low quartz (SiO2), P at the Si position (P_{Si}), charge 0, spin 1/2, about C2 symmetry, nucleus: Si with 4 O at 1.61 Å, 4.63 Å from the atom with the most spin | HSE06 hybrid DFT (remark: this charge is never the stable one; the isotropic part lacks core polarization) | eigenvalue of A(²⁹Si) closest to zero: 0.10 MHz | intermediate-magnitude principal value of the ²⁹Si hyperfine tensor: 0.11 MHz | silicon-29 hyperfine interaction along the principal axis of strongest coupling: -0.53 MHz
4H-SiC (P63mc), interstitial Fe, 4H polytype, charge -1, spin 1/2, about C1 symmetry, nucleus: Si with 4 C at 1.88 to 2.00 Å and 1 Fe at 2.22 Å, 2.22 Å from the atom with the most spin | HSE06 hybrid DFT (remark: the isotropic part lacks core polarization) | eigenvalue of A(²⁹Si) closest to zero: -1.01 MHz | intermediate-magnitude principal value of the ²⁹Si hyperfine tensor: 11.0 MHz | silicon-29 hyperfine interaction along the principal axis of strongest coupling: 11.4 MHz